First-principles data

We ran PET-OMAD-S+D3(BJ) (machine-learned potential) on rhombohedral bismuth triselenide and found that its lowest optical phonon at the zone centre (negative if imaginary) is 45.64 cm⁻¹.
We ran r²SCAN on CoSi [C2/m] and found that its density is 6.833 g/cm³, its mean distance to the nearest neighbour is 2.305 Å, its lattice constant a is 8.134 Å, its lattice constant b is 2.758 Å, its lattice constant c is 3.890 Å and its β of the conventional cell is 104.3 °. When CoSi (P213) is measured, the density is 6.57 g/cm³.